First-principles data

| crystal | symmetry | method | largest atomic magnetic moment [μB] | J_s [T] | magnitude of the spin polarisation of the Fermi-level density of states [%] | energy by which FM order is favored over the best competing order [meV per magnetic atom] |
|---|---|---|---|---|---|---|
| Mn2Co3Pd7 | P-3m1, No. 164 | r2SCAN | 4.05 | 1.10 | 51 | 6 |
| FeCoPd10 | P3m1, No. 156 | r2SCAN | 3.60 | 0.61 | 73 | 54 |